Computed values

cubic BaMoO3, point defect Ce(Ba), 25% Ce doping by PBEsol+U (remark: doubtful) -> net spin magnetization integrated over the cell 0.961 μB
tetragonal CsMg2Zn2As3 (P-4m2), point defect v(As)^{0} (4-fold site), 32 atoms/cell by r²SCAN (remark: doubtful) -> net spin magnetization integrated over the cell 0.333 μB, largest on-site spin moment 0.042 μB
ScGeBiTe4, point defect Br(Te) (next to 3 Bi) in a sheet, 1/16 substitution by PBEsol (remark: doubtful: the moment doesn't fit the electron count, so bands are partly filled on this k-mesh) -> net spin magnetization integrated over the cell 0.839 μB, largest on-site spin moment 0.078 μB
tetragonal ordered KNaS0.5Se0.5 (P4mm), point defect v(K)^{0} (13-fold site), 24 atoms/cell by r²SCAN -> net spin magnetization integrated over the cell 1 μB, largest on-site spin moment 0.159 μB
CaGe2O5 (P-1), Mn substituting for Ge (site 3 of 3), 1 in 8 by r2SCAN+rVV10 -> net spin magnetization integrated over the cell 3 μB, largest on-site spin moment 2.401 μB
La2NiGeO6 (C2/m), Si substituting for Ge, 1 in 4 by PBEsol (remark: not the ground state) -> net spin magnetization integrated over the cell 8 μB, largest on-site spin moment 1.554 μB
orthorhombic CrMnSb2O8 (Cmmm), point defect Mn(Sb)^{0}, 24 atoms/cell by r²SCAN (remark: not the ground state) -> net spin magnetization integrated over the cell 16 μB, largest on-site spin moment 3.218 μB
double perovskite K2LiAlH6, point defect v(H)^{0}, 40 atoms/cell by rSCAN -> net spin magnetization integrated over the cell 1 μB, largest on-site spin moment 0.085 μB